First-principles data

## single Si-for-Co substitution 3.0 Å deep in the Co/Si-terminated CoSi(100) slab
r2SCAN+rVV10 on rescaled rev-vdW-DF2 geometries results
remark: the same calculation in rev-vdW-DF2 missed its lab check on pure metals; the slab may have a lower magnetic state; the clean slab may be magnetic; metastable, as a structure with a displaced host atom lies lower
Si_Co defect formation energy (μ_Si from solid Si, μ_Co from ferromagnetic bulk Co): 2.04 eV

## As in place of one Si atom 2.7 Å below the Si-terminated hexagonal MoSi2(10-11) surface
RPBE on rescaled rev-vdW-DF2 geometries results
remark: the same calculation in rev-vdW-DF2 missed its lab check on pure metals
E_subst for As replacing Si, with μ(As) = E(AsH3, gas) − (3/2)E(H2, gas) and μ(Si) = E(solid Si) per atom: 0.48 eV
impurity segregation energy, E(this site) − E(same site type 4.5 Å deep): -0.12 eV

## Si-terminated Mo3Si(110) with one Mo atom 0.6 Å below the surface replaced by Cu
RPBE on rescaled rev-vdW-DF2 geometries results
remark: the same calculation in rev-vdW-DF2 missed its lab check on pure metals
energy to replace one molybdenum atom with copper using the elemental solids as reservoirs: 0.82 eV
impurity segregation energy, E(this site) − E(same site type 4.1 Å deep): -0.88 eV

## O in place of one Ir atom in the top plane of the Ir(111) surface, O relaxes off the site
BEEF-vdW on rescaled rev-vdW-DF2 geometries results
remark: the same calculation in rev-vdW-DF2 missed its lab check on pure metals
substitution energy of O for Ir (O referenced to gas-phase H2O minus H2, Ir to solid Ir): 1.88 eV
impurity segregation energy, E(this site) − E(same site type 4.4 Å deep): -2.36 eV

## S in place of one Ni atom 0.2 Å below the Al/Ni-terminated NiAl(110) surface, S relaxes off the site
r2SCAN+rVV10 on rescaled rev-vdW-DF2 geometries results
remark: the same calculation in rev-vdW-DF2 missed its lab check on pure metals
energy of substituting sulfur from gaseous H2S less H2 for nickel, with the removed atom going to ferromagnetic solid nickel: -0.81 eV
impurity segregation energy, E(this site) − E(same site type 4.2 Å deep): -3.62 eV

## Si-terminated NbSi2(10-12) with one Nb atom 3.3 Å below the surface replaced by Sn
rev-vdW-DF2 results
remark: this method missed its lab check on pure metals; metastable, as a structure with a displaced host atom lies lower
energy to substitute tin for niobium, with solid α-tin and solid niobium as reservoirs: 4.09 eV
impurity segregation energy, E(this site) − E(same site type 4.1 Å deep): -0.42 eV

## one Sn atom replacing one Si atom 3.1 Å under the Si-terminated (111) face of TiSi2 in the C54 structure, shortest axis a, longest axis c
BEEF-vdW on rescaled rev-vdW-DF2 geometries results
remark: the same calculation in rev-vdW-DF2 missed its lab check on pure metals; the clean surface is partly reconstructed
energy to substitute tin for silicon, with solid α-tin and solid silicon as reservoirs: 1.43 eV
impurity segregation energy, E(this site) − E(same site type 4.4 Å deep): -0.09 eV

## amorphous W50Si20N30 with one W atom replaced by Mo, mean of the per-site values
PBEsol on r2SCAN geometries results
remark: not checked against measurements; a learned potential made the glass
substitution energy relative to bulk Mo and bulk W: -0.28 eV